Formula & System & Method & Remark & Isotropic ⁸⁹Y hyperfine coupling a [MHz] & Axial ⁸⁹Y hyperfine coupling b (A∥ = a + 2b) [MHz] \\
\hline
cubic yttrium(III) oxide & Zr substituting for Y, charge 0, spin 1/2, on the Y site with 6 O at a mean 2.28 Å, about C3 symmetry, nucleus: Y with 6 O at 2.25 to 2.33 Å, 3.52 Å from the atom with the most spin, mean of 3 alike & PBEsol on HSE06 geometries & hardly checked against measurements for such a metal; the isotropic part lacks core polarization & -6.36 & 0.10 \\